First-principles data

DFT-r2SCAN predicts that monoclinic SrZn<sub>2</sub>F<sub>6</sub> (C2/m) (-2.4% isotropic strain within the (001) plane) (remark: without LO-TO splitting) has a highest zone-center phonon frequency of 485 cm⁻¹.

DFT-HSE06 gives tetragonal Ca<sub>4</sub>GeP (P4/mmm) a density of states within about 0.2 eV of the Fermi level of 0.354 states/eV per atom.

DFT-HSE06 gives monoclinic CsRbH<sub>2</sub>S<sub>2</sub> (Pm) a calculated smallest direct gap of 4.137 eV.

EAM (force field) gives hexagonal Mo<sub>2</sub>Co<sub>3</sub>Cu (P-6m2) an elastic constant C44 of 34.70 GPa, a Poisson's ratio (Hill average) of 0.445, a longitudinal speed of sound in a polycrystal of 4.111 km/s, a transverse speed of sound in a polycrystal of 1.299 km/s and an elastic Debye temperature of 186.1 K.